At the PBEsol (partly with r2SCAN force constants) + T-matrix and Boltzmann transport level, a N interstitial defect in wurtzite zinc(II) oxide (1 × 10^20 defects per cm^3, each with charge +1 and 2 unpaired electrons, no scattering by free carriers, mean over crystal directions) (remark: the same calculation in r2SCAN missed its lab check on dopants that give free carriers; the defect's scattering is probably a little low; leaves out scattering by the defect's spin or reorientation; from a small supercell, whose images affect the defect strongly) shows a reduction of the lattice thermal conductivity at 300 K of 24 % and an added thermal resistivity at 300 K of 6.7 m K/kW.